First-principles data

r2SCAN predicts that tetragonal CuK4CsO2Se (space group P4/mmm, #123) has a unit cell dimension a of 5.303 Å, a cell length c of 9.312 Å, a volumetric mass density of 2.941 g/cc, a ⟨dNN⟩ of 2.508 Å, a shortest bond length from Cs to its first coordination sphere of 2.876 Å and a longest Cs–neighbour distance in the first coordination sphere of 2.876 Å.